Computed values

r2SCAN meta-GGA run on NbZrCoSi2 (space group C2/m) finished: mean distance from the Nb site to its 10 nearest neighbours = 2.741 Å